Computed values

1. Mg4SeTe3 (R3m), (11-20) surface, 11.2 Å film: r2SCAN computed energy band gap 3.0 eV
2. HfZrRuRh (F-43m), (110) surface, 6.9 Å film: HSE06 (remark: doubtful: it includes the strain energy of another functional's geometry) surface energy γ 1.9 J m⁻²
3. Hf$_2$TaNbGe$_2$(001) surface (Immm), 7.3 Å film: HSE06 (remark: doubtful: it includes the strain energy of another functional's geometry) surface energy γ 1.9 J m⁻²
4. L12 Pt$_3$Al, Ti$_{\mathrm{Pt}}$, 16.7% Ti: PBEsol density of states within about 0.4 eV of the Fermi energy 0.791 states/eV per atom
5. Ti$_6$Ni$_7$Al$_{16}$ (Fm$\bar{3}$m), Vac$_{\mathrm{Al}}^{×}$ (12-fold site), 29-atom cell: BLYP density of states within about 0.4 eV of the Fermi energy 0.473 states/eV per atom
6. La2In (Pnma), (001) surface, 4.9 Å film: r2SCAN vacuum work function 3.1 eV
7. Rb5Co2O4 (P-1), Ir substituting for Co (3-fold site), 1 in 8: r2SCAN0 computed gap between the highest occupied and lowest unoccupied levels 3.245 eV, total spin magnetic moment of the cell 18 μ_B, maximum local spin moment 2.528 μ_B
8. AgSbS2 (P4mm), (100) surface, 8.2 Å film: PBEsol computed energy band gap 0.3 eV [observed: bulk AgSbS2 (phase not stated): band gap = 1.73 eV]
9. Ca5MnP4 (Cm): r2SCAN (remark: not the ground state) electron band mass 4.82 m₀
10. Ti$_5$Ir$_6$Zn (Immm): r2SCAN length of lattice vector a 4.148 Å, lattice constant b 6.816 Å, lattice constant c 12.42 Å, D$_{calc}$ 13.79 g cm⁻³, mean nearest-neighbor separation 2.663 Å, min. internuclear distance 2.643 Å
11. TlIn$_4$I$_5$(100) surface (Immm), 9.6 Å film: HSE03 computed E$_g$ (direct) 2.559 eV
12. TaRh$_6$Pt$_5$(010) surface (Cmmm), 5.8 Å film: mBEEF (remark: doubtful: it includes the strain energy of another functional's geometry) surface energy γ 2.1 J m⁻²